MnTa$_{2}$Fe [P4/mmm]; DFT (PBE); net moment: 0.2 μB/atom
La$_{2}$FeAlO$_{6}$ [R$\bar{3}$], -4.5% axial strain in the [0001] direction; DFT (PBE); net moment: 0.5 μB/atom
RuRh$_{2}$Co$_{2}$ [I4/mmm]; r2SCAN+rVV10; net moment: 0.9 μB/atom
Nb$_{2}$TiO$_{6}$ [P$\bar{3}$m1]; DFT-LDA; net moment: 0.2 μB/atom